First-principles data

bare Co(0001), Hf atom (bonded to 4 Br, and to 3 Co of the surface) of intact adsorbed HfBr4, coverage 1.19 per nm² by r2SCAN on r2SCAN+rVV10 geometries → Bader charge of Hf (ground state) 1.84 e, Bader charge of Hf (with the core hole, counting its charge) 1.48 e, local spin moment of Hf (ground state) -0.48 μB, local spin moment of Hf (with the core hole) -0.79 μB, adsorbate's gain of Bader electrons with the core hole (which overstates the charge transfer) 1.17